Computed values

We ran DFT-r2SCAN on gamma-gallium monoselenide [R3m] (remark: signs depend on the cell's orientation) and found that its second-harmonic coefficient (d22) is 30.5 pm/V, its second-harmonic coefficient (d33) is -1.54 pm/V and its second-harmonic coefficient (d31) is -1.34 pm/V.
We ran DFT-r2SCAN on SrMgSi2P4 [I-4] (remark: signs depend on the cell's orientation) and found that its second-harmonic coefficient (d31) is -19.0 pm/V and its second-harmonic coefficient (d14) is 9.43 pm/V.
We ran DFT-r2SCAN on B3 magnesium selenide (remark: signs depend on the cell's orientation) and found that its second-harmonic coefficient (d14) is 3.44 pm/V.
We ran DFT-r2SCAN on Bi4V2O11 [Cm] (remark: signs depend on the cell's orientation) and found that its second-harmonic coefficient (d33) is -9.45 pm/V, its second-harmonic coefficient (d11) is 7.32 pm/V, its second-harmonic coefficient (d32) is -6.08 pm/V, its second-harmonic coefficient (d12) is 5.25 pm/V, its second-harmonic coefficient (d31) is 3.10 pm/V and its second-harmonic coefficient (d13) is -2.15 pm/V.